Calculated properties

When ReCl6 (space group P-31m) ((0001) biaxial strain, ε_∥ = +2%, ε_⊥ = 0) is calculated with r²SCAN+rVV10, the calculated band gap is 0.00 eV.

We ran HISS on AgPd2Sr2 (space group Immm) and found that its calculated band gap is 0.00 eV.